DFT results

Task: estimate the DFT-HSE06 result for a near-interfacial O_i defect in the SiO2-on-4H-SiC(1-100) structure (0.1 Å past interface 2 into the amorphous SiO2, for q = +2 bound to 1 C + 2 Si, for q = -2 bound to 2 Si) (remark: one site in one model).
Answer: net spin moment of the cell at charge +2 0.00 μ_B, shortest bond length of the O atom, to C, charge state +2 1.330 Å and IAO charge on the oxygen atom (q = +2) -0.51 e